Formula, Functional, Minimum bond length from adsorbed-species carbon to surface rhodium [Å], Minimum bond length from adsorbed-species oxygen to surface rhodium [Å], Longest C–H bond in the adsorbed species [Å], Longest carbon-carbon bond length in the adsorbate [Å], d(C–O) in the adsorbate [Å]
CHCHCO adsorbed on the Rh (111) facet, rev-vdW-DF2, 1.99, 2.13, 1.11, 1.45, 1.28